r2SCAN+rVV10 predicts that CaSnBi in Cmcm, No. 63 has a permittivity at 633 nm (ε1) of -13 and a permittivity at 633 nm (ε2) of 20.

r2SCAN predicts that SmAgS2 in P4_32_12, No. 96 has a mean Bader charge (Ag) of 0.38 e, a mean Bader charge (Sm) of 1.98 e and a mean Bader charge (S) of -1.18 e.

r2SCAN gives MnPdSi in Pnma, No. 62 a mean Bader basin volume (Mn) of 11.5 Å³, a mean Bader basin volume (Pd) of 17.4 Å³ and a mean Bader basin volume (Si) of 13.5 Å³.

r2SCAN gives Mg2Au3Bi in P4/mmm, No. 123 an interband ε2 (3 eV) of 10 and an interband ε2 (5 eV) of 4.2.

r2SCAN gives Nb2Co2Zn in P4/mbm, No. 127 a volume of 14.3 Å³/atom.

r2SCAN gives MgGaBO4 in Cmcm, No. 63 a quadrupole coupling size (Ga) of 34.0 MHz, a highest NQR line (Ga) of 19.5 MHz, a field gradient Vzz (B) of -0.47 ×10²¹ V/m², a field gradient's asymmetry (B) of 0.63, a quadrupole coupling size (B) of 0.466 MHz and a highest NQR line (B) of 0.248 MHz.

r2SCAN predicts that Ca3Y2Mg4 in P-3m1, No. 164 has an electrons per atom (filled shells, Y 4d) of 2.6 and a band centre from the Fermi level (filled shells, Y 4d) of -0.91 eV.

r2SCAN predicts that Y2ZrGaN in P4/mmm, No. 123 has an interband ε2 (0.5 eV) of 13, an interband ε2 (0.75 eV) of 13, an interband ε2 (1 eV) of 10, an interband ε2 (1.25 eV) of 16, an interband ε2 (1.5 eV) of 20 and an interband ε2 (2 eV) of 23.

r2SCAN gives Sc9C2Bi3 in P-3m1 a formation energy of -0.65 eV/atom.

r2SCAN+rVV10 gives CsPdUS3 in Cmcm, No. 63 an energy above hull of 0.0 meV/atom, a cohesive energy of 4.88 eV/atom, a density of 6.19 g/cm³ and a formation energy with spin-orbit coupling of -1.475 eV/atom.

r2SCAN predicts that TaNi6In in P4/mmm has an elastic constant (C11) of 301 GPa, an elastic constant (C12) of 159 GPa, an elastic constant (C13) of 156 GPa, an elastic constant (C33) of 290 GPa, an elastic constant (C44) of 124 GPa and an elastic constant (C66) of 132 GPa.

r2SCAN+rVV10 predicts that In2Se2S in I4_1md, No. 109 has a hole mass (in the ab plane) of 0.59 m_e and a hole mass (along c) of 4.1 m_e.

r2SCAN predicts that Ni2IrSb in P4/mmm, No. 123 has a formation energy of -0.06 eV/atom.

HSE06 gives Cs2YCu3F12 in C2/m, No. 12 a theoretical band gap of 0.00 eV.

r2SCAN+rVV10 predicts that LaGaTe2 in R-3m, No. 166 has a nearest neighbours (La–Te) of 3.23 Å and a nearest neighbours (Ga–Te) of 3.25 Å.

r2SCAN predicts that Sc4HfZr3 in Pmn2_1, No. 31 has a mean Bader basin volume (Sc) of 15.8 Å³, a mean Bader basin volume (Hf) of 35.5 Å³ and a mean Bader basin volume (Zr) of 30.6 Å³.